{"formula": "Ta₃W₂Mo₂P₇", "sg": "P3m1", "case": "substitutional Mn impurity at the W site (site 1 of 2), 1 in 6", "xc": "hybrid DFT (HSE06)", "remark": "doubtful: it includes the strain energy of another functional's geometry", "substitution energy [eV]": 2.25}
{"formula": "In2AlN2As", "sg": "P3m1", "xc": "MGGAC", "electronic density of states near the Fermi level (within about 0.4 eV) [states/eV per atom]": 0.066}